Formula; Space group; Theory; Crystal density [g/cm^3]; Atomisation energy per atom [eV per atom]; D(E_F) [per eV per atom]; observed
monoclinic copper disulphide (CuS2); P21, no. 4; PBE; 1.56; 3.24; 0.78; CuS2 (pyrite type, Pa-3): density 4.24 g/cm³